DFT results

| Compound | System | Functional | Remark | Common logarithm of the rate in s⁻¹ per empty site for crossing the barrier from the gas at 1 Torr and 25 °C | Common logarithm of the rate in s⁻¹ per empty site for crossing the barrier from the gas at 1 Torr and 250 °C | Common logarithm of the rate in s⁻¹ per empty site for crossing the barrier from the gas at 1 Torr and 600 °C |
|---|---|---|---|---|---|---|
| Cl-terminated Si(100)-(2×1) (one Cl per dimer atom) | etch step (*Si)2(*SiCl)SnCl + HCl(g) → (*Si)(*SiCl)SnCl2 + *SiH (HCl breaking the Sn-Si back bond; Sn in place of the reacting Si atom), 1.18 nm² cell | transition-state theory on RPBE//r²SCAN+rVV10 | r2SCAN+rVV10 missed its lab check on barriers; a higher saddle may lie on the way; a lower path may exist | -31.4 | -16.7 | -8.7 |